Computed values

Crystal; System; Functional; Remark; Stable defect charge at E_F − E_V = 0, with E_V that of a-In₃GaZn₂O₈ [e]; Stable charge state with the Fermi level at the conduction band minimum of a-In₃GaZn₂O₈ [e]
In-on-Hf substitutional defect near the amorphous HfO₂/amorphous In₃GaZn₂O₈ heterointerface; z = 0.7 Å into a-HfO₂ (z = 0 at interface 2), bonding neighbors: 8 O; DFT (r2SCAN); "one site in one model; shallow levels aren't counted; includes a wider rearrangement of the stack"; 1; -1